Simulation summary

compound & symmetry & method & calculated energy band gap [eV] \\
\hline
Ni$_{2}$PdSn$_{2}$ & P3m1 & DFT-HSE06 & 0.00 \\
SrBeSi & Pnma & DFT-PBEsol & 0.00 \\